[rev-vdW-DF2] θ-CuAl₂(101), Al/Cu-terminated, covered by an atomic N adlayer, A = 1.41 nm² (remark: not checked against measurements; the surface itself rearranges; lies above a mixture of thinner and denser layers in rev-vdW-DF2): E_f per adsorbate at 8.5 nm⁻² (average, referenced to N₂(g)) = -1.03 eV